Computed values

We ran r2SCAN+rVV10 on AsS2 (space group C2) and found that its density ρ is 3.28 g/cm3, its formation energy with respect to competing phases is 16 meV/atom and its cohesion energy is 3.20 eV per atom. When ZnTi3N2 (space group P63/mmc) is calculated with r2SCAN, the density ρ is 5.53 g/cm3, the formation energy with respect to competing phases is 43 meV/atom, the cohesion energy is 5.58 eV per atom and the N(E$_F$) is 0.38 per eV per atom.